Simulation summary

Formula; System; Theory; Remark; Result
bare (100) face of Si with tilted dimers in p(2×2) periodicity; one impact of a neutral 25 eV Cl atom, incident along the normal, aimed at a point 0.1 Å from the highest Si atom, on a line that passes 0.10 Å from Si at the top and 1.82 Å from Si 1.4 Å below the top, slab at 0 K; r2SCAN+rVV10 on r2SCAN geometries; "not checked against measurements; the slab is thin for this impact; not converged with the k-mesh; one trajectory, not a mean"; net reaction energy of the Cl impact, relaxed slab with Cl and all ejecta at rest, against the untouched slab and free projectile 4.53 eV
uncovered (1̄11) face of HfO₂ in the monoclinic phase; one impact of a neutral 50 eV Kr atom, incident along the normal, on a line that passes 0.80 Å from O 1.2 Å below the top and 1.59 Å from Hf 1.2 Å below the top, slab at 0 K; r²SCAN; "not checked against measurements; one trajectory, not a mean"; residual energy change ΔE (relaxed slab and departed species at rest minus unperturbed slab and free projectile) 6.09 eV